Calculated properties

intermetallic SrLaAg$_{10}$ (space group Pmmm), neutral La self-interstitial, 24-atom cell, from the pure elements | DFT-r2SCAN | E$_{f}$ 1.5 eV
HoCuS2 (space group Pnma), (100) surface, 6.7 Å film | DFT-HSE06 (remark: not the ground state) | maximum atom-resolved spin moment 3.984 μB